DFT results

With HISS, we obtain for a Sr-on-Hf substitution in monoclinic HfO2 (P21/c, no. 14) (net spin 2 μB at charge +2 and 1 μB at charge +1, in a metastable form at charge +1) (remark: such values missed their lab check) a 0 K emission peak width (FWHM) for capture of a CBM electron by the +2 charge state of 0.59 eV.